Simulation summary

| Compound | Space group | System | Method | Remark | Result |
|---|---|---|---|---|---|
| BeAl2S4 | I-4 | - | HSE | - | net magnetic moment μ 0.00 μB per atom |
| SrRhCd(102) surface | P2_1/c | - | r²SCAN | - | surface energy 0.82 J m⁻² |
| Ta3Sb | Pm-3n | - | r²SCAN | - | bulk modulus 199 GPa |
| MnGeO3 | C2/c | - | Boltzmann equation in the hybrid HSE06 | - | off-diagonal share of the lattice thermal conductivity at 300 K in an HSE06 BTE calculation 11.09 %; HSE06 average phonon linewidth-to-frequency ratio at 300 K 2.4 % |
| Cu3TaSe3S | R3m | - | r²SCAN | - | modulus of elasticity in shear 25 GPa; modulus of elasticity 62 GPa |
| Dy2O2Te | I4/mmm | - | HSE | 4f levels left out | computed min. direct gap 2.96 eV; computed E_gap with SO coupling 1.64 eV |
| Ca2Au6Si3(11-26) surface | R-3c | - | r²SCAN | - | vacuum work function 4.16 eV |
| AsSe2 | C2 | - | r²SCAN+rVV10 | - | Λ50 at 300 K (phonon BTE, r2SCAN) 10.5 nm; τ_4ph⁻¹/τ_tot⁻¹ for heat-carrying modes (r2SCAN-BTE, T = 300 K) 15.0 % |
| Y3InN2 | P63/mmc | - | r²SCAN | - | modulus of elasticity in shear 71 GPa; modulus of elasticity 174 GPa |
| Sc4AsSe3 | I4/mmm | - | r²SCAN | - | bulk modulus 88 GPa |
| Cd2O(OH)2 | P-3m1 | - | r²SCAN | - | electronic dielectric permittivity εel (r2SCAN meta-GGA) 3.96 |
| NaTa3N5 | Cmcm | (043) surface | r²SCAN | - | vacuum work function 3.16 eV |